| compound | space group | theory | result | experimental value |
|---|---|---|---|---|
| Sn4AsI3Br2 | No. 12 | HSE | ρ 4.865 g/cc; mean nearest-neighbour distance 3.020 Å; a 19.33 Å; lattice parameter b 4.421 Å; lattice constant c 8.972 Å; conventional unit cell angle β 103.9 degrees | - |
| Li4SSe | R-3m | GGA-PBEsol | ρ 2.360 g/cc; mean nearest-neighbour distance 2.477 Å; a 4.104 Å; lattice constant c 20.09 Å; first-shell ⟨d⟩ at the Li site 2.664 Å | - |
| ZrMoW2N2 | Amm2 | r²SCAN | ρ 12.22 g/cc; mean nearest-neighbour distance 2.058 Å; a 2.979 Å; lattice parameter b 7.009 Å; lattice constant c 7.586 Å; mean distance between the molybdenum site and the 3 closest atoms 2.106 Å | - |
| platinum digermanide | No. 225 | r²SCAN | ρ 10.39 g/cc; mean nearest-neighbour distance 2.605 Å; a 6.015 Å; mean distance between the germanium site and the 4 closest atoms 2.605 Å | - |
| Li2Na2STe | P4mm | r²SCAN | ρ 2.659 g/cc; mean nearest-neighbour distance 2.596 Å; a 4.352 Å; lattice constant c 7.238 Å; first-shell ⟨d⟩ at the Li site 3.327 Å | - |
| Ti3MoAl4 | C2 | r²SCAN | ρ 4.570 g/cc; mean nearest-neighbour distance 2.674 Å; a 9.319 Å; lattice parameter b 4.975 Å; lattice constant c 5.651 Å; conventional unit cell angle β 105.4 degrees | - |
| CaAuO2 | No. 12 | r²SCAN | ρ 7.948 g/cc; mean nearest-neighbour distance 2.133 Å; a 6.838 Å; lattice parameter b 9.551 Å; lattice constant c 3.443 Å; conventional unit cell angle β 90.17 degrees | - |
| Ir6Zn3AlGa2 | No. 71 | r²SCAN | ρ 15.48 g/cc; mean nearest-neighbour distance 2.596 Å; a 4.246 Å; lattice parameter b 6.014 Å; lattice constant c 12.74 Å; average distance between Ga and its 8 nearest neighbours 2.602 Å | - |
| A15 Ta3Pt | - | r²SCAN | ρ 17.74 g/cc; mean nearest-neighbour distance 2.661 Å; a 5.169 Å; mean distance between the tantalum site and the 14 closest atoms 3.004 Å | - |
| SrCl2 | P42/mnm | HSE | ρ 2.590 g/cc; mean nearest-neighbour distance 2.906 Å; a 6.728 Å; lattice constant c 4.490 Å; mean distance between the strontium site and the 6 closest atoms 2.909 Å | SrCl2 (cubic, Fm-3m): density = 3.052 g/cm³ (298 K) |
| Ge3C | No. 115 | r²SCAN | ρ 5.639 g/cc; mean nearest-neighbour distance 2.167 Å; average distance between Ge and its 4 nearest neighbours 2.274 Å; average distance between C and its 4 nearest neighbours 2.102 Å | - |
| Ti4TaIr3 | No. 139 | r²SCAN | ρ 12.95 g/cc; mean nearest-neighbour distance 2.695 Å; a 4.414 Å; lattice constant c 12.49 Å; mean distance between the tantalum site and the 8 closest atoms 2.699 Å | - |
| Ru3Al5 | No. 10 | r²SCAN | ρ 5.923 g/cc; mean nearest-neighbour distance 2.505 Å; a 6.585 Å; lattice parameter b 2.900 Å; lattice constant c 6.654 Å; conventional unit cell angle β 104.8 degrees | - |
| KAg2InCl6 | No. 148 | r²SCAN | ρ 3.346 g/cc; mean nearest-neighbour distance 2.634 Å; a 6.771 Å; lattice constant c 21.84 Å; mean distance between the silver site and the 9 closest atoms 3.149 Å | - |
| Nb2MoRu9 | No. 164 | r²SCAN | ρ 11.49 g/cc; mean nearest-neighbour distance 2.704 Å; a 5.455 Å; lattice constant c 6.681 Å; average distance between Nb and its 12 nearest neighbours 2.736 Å; average distance between Mo and its 12 nearest neighbours 2.711 Å | - |
| Sn4S2SeTe | No. 12 | r²SCAN | ρ 5.724 g/cc; mean nearest-neighbour distance 2.919 Å; a 14.10 Å; lattice parameter b 4.247 Å; lattice constant c 7.320 Å; conventional unit cell angle β 99.49 degrees | - |
| magnesium titanate | No. 12 | r²SCAN | ρ 3.479 g/cc; mean nearest-neighbour distance 1.855 Å; a 12.76 Å; lattice parameter b 3.165 Å; lattice constant c 5.809 Å; conventional unit cell angle β 102.0 degrees | MgTiO3 (hexagonal, R-3): density = 3.91 g/cm³ |
| Sr2Ga2Al | Immm | GGA-PBEsol | ρ 4.211 g/cc; mean nearest-neighbour distance 2.877 Å; a 4.211 Å; lattice parameter b 6.663 Å; lattice constant c 9.605 Å; mean distance between the gallium site and the 10 closest atoms 3.183 Å | - |
| YRu2Ga2C | No. 123 | r²SCAN | ρ 8.039 g/cc; mean nearest-neighbour distance 2.282 Å; a 4.074 Å; lattice constant c 5.508 Å; mean distance between the gallium site and the 5 closest atoms 2.529 Å | - |
| Ti2Si3C5 | No. 156 | r²SCAN | ρ 3.489 g/cc; mean nearest-neighbour distance 1.915 Å; a 3.174 Å; lattice constant c 13.09 Å; mean distance between the titanium site and the 4 closest atoms 2.009 Å | - |
| HfZrTa2Si2 | No. 107 | r²SCAN | ρ 10.61 g/cc; mean nearest-neighbour distance 2.739 Å; a 3.834 Å; lattice constant c 14.64 Å; mean distance between the tantalum site and the 8 closest atoms 2.722 Å | - |
| Ba3VSe5 | No. 140 | r²SCAN | ρ 5.152 g/cc; mean nearest-neighbour distance 2.769 Å; a 8.786 Å; lattice constant c 14.33 Å; mean distance between the vanadium site and the 4 closest atoms 2.320 Å | - |
| CaAg3Ga | No. 107 | r²SCAN | ρ 6.861 g/cc; mean nearest-neighbour distance 2.705 Å; a 4.197 Å; lattice constant c 11.91 Å; mean distance between the calcium site and the 18 closest atoms 3.519 Å | - |
| VTe4 | P4/mcc | r²SCAN | ρ 6.447 g/cc; mean nearest-neighbour distance 2.809 Å; a 6.503 Å; lattice constant c 6.839 Å; mean distance between the vanadium site and the 8 closest atoms 2.809 Å | - |
| Ta6NiPt3 | No. 38 | r²SCAN | ρ 17.39 g/cc; mean nearest-neighbour distance 2.717 Å; a 4.666 Å; lattice parameter b 4.665 Å; lattice constant c 15.17 Å; average distance between Ni and its 9 nearest neighbours 2.761 Å | - |
| Hf3ScPd2Au6 | No. 107 | r²SCAN | ρ 15.25 g/cc; mean nearest-neighbour distance 2.845 Å; a 4.980 Å; lattice constant c 17.34 Å; average distance between Sc and its 10 nearest neighbours 2.874 Å; average distance between Hf and its 10 nearest neighbours 2.879 Å | - |
| Hf4SiC2P | No. 187 | r²SCAN | ρ 10.79 g/cc; mean nearest-neighbour distance 2.407 Å; a 3.353 Å; lattice constant c 12.60 Å; mean distance between the hafnium site and the 3 closest atoms 2.309 Å | - |
| PbSnS2 | No. 186 | r2SCAN+rVV10 | ρ 5.387 g/cc; mean nearest-neighbour distance 2.666 Å; a 3.856 Å; lattice constant c 18.68 Å; mean distance between the lead site and the 4 closest atoms 2.898 Å | PbSnS2 (teallite, Pnma): density = 6.501 g/cm³ |
| Fr2CsScF6 | I4/m | r²SCAN | ρ 5.428 g/cc; mean nearest-neighbour distance 2.333 Å; a 6.782 Å; lattice constant c 9.815 Å; average distance between Fr and its 6 nearest neighbours 3.232 Å; average distance between Cs and its 6 nearest neighbours 2.875 Å | - |
| Ba3Y2S6 | No. 139 | r²SCAN | ρ 3.870 g/cc; mean nearest-neighbour distance 2.733 Å; a 5.173 Å; lattice constant c 25.08 Å; mean distance between the yttrium site and the 5 closest atoms 2.619 Å | - |
| SbAl3BAs5 | No. 160 | r²SCAN | ρ 4.284 g/cc; mean nearest-neighbour distance 2.373 Å; a 3.884 Å; lattice constant c 52.37 Å; mean distance between the antimony site and the 4 closest atoms 2.818 Å | - |
| NaTe | R3m | HSE | ρ 3.852 g/cc; mean nearest-neighbour distance 3.002 Å; a 4.994 Å; lattice constant c 18.03 Å; first-shell ⟨d⟩ at the Te site 2.813 Å | - |